According to DFT (r2SCAN), AgK2Rb2F5 (space group C2/m, #12) has a formation energy of -2.5 eV per atom.
According to r2SCAN+D4, CdCl2 (cadmium(II) chloride) (space group R-3m, #166) has a calculated band gap of 4.3 eV. As measured, CdCl2 (phase not stated) has a band gap of 6.7 eV (35 K, approximate, onset of interband transition above exciton peak, reflectance).
At the DFT (r2SCAN) level, TaRuC (space group P-62m, #189) (cell parameters taken from ZrRuC) shows a density of states within about 0.2 eV of the Fermi level of 0.553 states/eV per atom.
At the DFT (PBEsol) level, SrIrSn (space group P4/nmm, #129) shows a resistivity times mean free path, ρλ (in the basal plane) of 19.66 10⁻¹⁶ Ω m², a resistivity times mean free path, ρλ (along c) of 24.35 10⁻¹⁶ Ω m², a Poisson's ratio (Hill average) of 0.261, a longitudinal speed of sound in a polycrystal of 3.437 km/s, a transverse speed of sound in a polycrystal of 1.953 km/s and an elastic Debye temperature of 221.5 K.
According to DFT (r2SCAN), GaAl4PAs4 (space group Imm2, #44) (at 3 gigapascals) (remark: without LO-TO splitting) has a highest zone-center phonon frequency of 450 cm⁻¹.
At the DFT (r2SCAN) level, Cs2GeP2 (space group Ibam) shows a lowest optical phonon at the zone centre (negative if imaginary) of 39.28 cm⁻¹.
At the DFT (PBEsol) level, Cd6S3Se2Te (space group C2/m, #12) shows a density of states within about 0.4 eV of the Fermi level of 0.192 states/eV per atom, a shear modulus (Hill average) of 31.35 GPa, a Young's modulus (Hill average) of 82.20 GPa, a Poisson's ratio (Hill average) of 0.311, a longitudinal speed of sound in a polycrystal of 4.124 km/s and a transverse speed of sound in a polycrystal of 2.160 km/s.
According to SCAN, Ta2Ru (space group P-3m1, #164) has a volume of 16 Å³ per atom.